{"formula": "α-Al2O3 (0001) (hydroxylated, bridging OH: 15.3 nm⁻²)", "case": "Al atom (in C3H7AlO; bonded to O, and to 3 O of the surface) of the adsorbed product of the step O-H* + O-AlMe(OiPr)* → (O)2Al(OiPr)* + CH4 (earlier: AlMe2(OiPr) monomer binds at O-H and loses Me as CH4), at a coverage of 0.73/nm²", "xc": "r2SCAN ΔSCF on r2SCAN+rVV10 geometries", "remark": "its lab check passed, but had no case like this; its calibration, in a metal, may not carry over; the product may have lower forms", "Al 2p3/2 binding energy (referenced to the vacuum level of the adsorbate-free surface, calibrated to one measured line) [eV]": 77.65}
{"formula": "clean RuAl(110)", "case": "surface Al atom (bonded to 6 Ru and 4 Al, and to C of the adsorbate; level with the adsorbate-free surface's top heavy atom) beside reacted ZnMe2 (split into CH3Zn (on Ru) and CH3 (on Al and Ru)), at a coverage of 1.00/nm²", "xc": "PBEsol ΔSCF on r2SCAN+rVV10 geometries", "remark": "its lab check passed, but had no case like this; its calibration, in a metal, may not carry over; other products may be lower", "Fermi-referenced Al 2p3/2 XPS binding energy calibrated to a single measured peak [eV]": 72.34}
{"formula": "clean NiAl(110)", "case": "surface Al atom (bonded to 6 Ni and Al, and to N of the adsorbate; 0.3 Å above the adsorbate-free surface's top heavy atom; one of 2 alike) beside intact adsorbed Sn(NMe2)4, at a coverage of 1.08/nm²", "xc": "PBEsol ΔSCF on r2SCAN+rVV10 geometries", "remark": "its lab check passed, but had no case like this; partly dissociated, with a bond stretched by over 18%; its calibration, in a metal, may not carry over", "Fermi-referenced Al 2p3/2 XPS binding energy calibrated to a single measured peak [eV]": 72.67}
{"formula": "clean Co(0001)", "case": "Al atom (in AlCl; bonded to Cl, and to 3 Co of the surface) of reacted AlCl3 (split into AlCl (on Co) and 2 × Cl (on Co)), at a coverage of 1.19/nm²", "xc": "r2SCAN ΔSCF on r2SCAN+rVV10 geometries", "remark": "its lab check passed, but had no case like this; its calibration, in a metal, may not carry over; other products may be lower", "Fermi-referenced Al 2p3/2 XPS binding energy calibrated to a single measured peak [eV]": 73.07}
{"formula": "clean TiN(100)", "case": "Al atom (bonded to 2 C and Cl, and to N of the surface) of intact adsorbed AlMe2Cl, at a coverage of 0.86/nm²", "xc": "PBEsol ΔSCF on r2SCAN+rVV10 geometries", "remark": "its lab check passed, but had no case like this; its calibration, in a metal, may not carry over", "Fermi-referenced Al 2p3/2 XPS binding energy calibrated to a single measured peak [eV]": 73.83}
{"formula": "clean Al(111)", "case": "surface Al atom (bonded to 7 Al, and to O and Mo of the adsorbate; 0.1 Å below the adsorbate-free surface's top heavy atom; one of 2 alike) beside reacted MoO2Cl2 (split into ClMo (on Al), 2 × O (on Al) and Cl (on Al)), at a coverage of 0.91/nm²", "xc": "PBEsol ΔSCF on r2SCAN+rVV10 geometries", "remark": "its lab check passed, but had no case like this; other products may be lower", "Fermi-referenced Al 2p3/2 XPS binding energy calibrated to a single measured peak [eV]": 72.60, "Al 2p3/2 CLS relative to the substrate component [eV]": -0.04}
{"formula": "low-cristobalite SiO2(101) with surface Si–CH3 species at an areal density of 4.9 nm⁻²", "case": "Al atom (bonded to 3 Cl, and to O of the surface) of intact adsorbed AlCl3, at a coverage of 0.61/nm²", "xc": "r2SCAN ΔSCF on r2SCAN+rVV10 geometries", "remark": "its lab check passed, but had no case like this; its calibration, in a metal, may not carry over", "Al 2p3/2 binding energy (referenced to the vacuum level of the adsorbate-free surface, calibrated to one measured line) [eV]": 80.23}
{"formula": "AlN(0001) with 0.75 ML NH2 and 0.25 ML NH3 together capping every top Al atom", "case": "Al atom (bonded to 2 C and Cl, and to N of the surface) of intact adsorbed AlMe2Cl, at a coverage of 1.00/nm²", "xc": "r2SCAN ΔSCF on r2SCAN+rVV10 geometries", "remark": "its lab check passed, but had no case like this; the slab has an unscreened polarization field; the slab's own field lowers the top's lines by roughly 0.55 eV against the substrate's; its calibration, in a metal, may not carry over", "Al 2p3/2 binding energy (referenced to the vacuum level of the adsorbate-free surface, calibrated to one measured line) [eV]": 77.09}
{"formula": "2×1-reconstructed Si(100) slab with both atoms of every dimer singly Cl-terminated", "case": "Al atom (in CH3AlCl; bonded to C and Cl, and to Cl of the surface) of reacted AlMe2Cl (split into CH3AlCl2 (with Cl from the slab, with no bond to the surface) and CH3 (on Si)), at a coverage of 0.85/nm²", "xc": "PBEsol ΔSCF on r2SCAN+rVV10 geometries", "remark": "its lab check passed, but had no case like this; its calibration, in a metal, may not carry over; other products may be lower", "Al 2p3/2 binding energy (referenced to the vacuum level of the adsorbate-free surface, calibrated to one measured line) [eV]": 80.08}
{"formula": "Ru(0001), with a quarter layer of O in hcp hollows (2×2)", "case": "Al atom (in C3H9AlN; bonded to N, and to O and 2 Ru of the surface) of reacted AlH3(NMe3) (split into C3H11AlN (on O and Ru) and H (on Ru)), coverage 0.99 per nm²", "xc": "RPBE ΔSCF on r2SCAN+rVV10 geometries", "remark": "its lab check passed, but had no case like this; its calibration, in a metal, may not carry over; other products may be lower", "Fermi-referenced Al 2p3/2 XPS binding energy calibrated to a single measured peak [eV]": 72.99}
{"formula": "Ir(111)-(2×2) with 0.25 ML of O in fcc sites", "case": "Al atom (bonded to 3 Cl, and to O of the surface) of intact adsorbed AlCl3, at a coverage of 0.98/nm²", "xc": "PBEsol ΔSCF on r2SCAN+rVV10 geometries", "remark": "its lab check passed, but had no case like this; its calibration, in a metal, may not carry over", "Fermi-referenced Al 2p3/2 XPS binding energy calibrated to a single measured peak [eV]": 73.90}
{"formula": "clean Rh(111)", "case": "Al atom (bonded to 3 C, and to 3 Rh of the surface) of intact adsorbed AlMe3, at a coverage of 1.01/nm²", "xc": "r2SCAN ΔSCF on r2SCAN+rVV10 geometries", "remark": "its lab check passed, but had no case like this; its calibration, in a metal, may not carry over", "Fermi-referenced Al 2p3/2 XPS binding energy calibrated to a single measured peak [eV]": 72.75}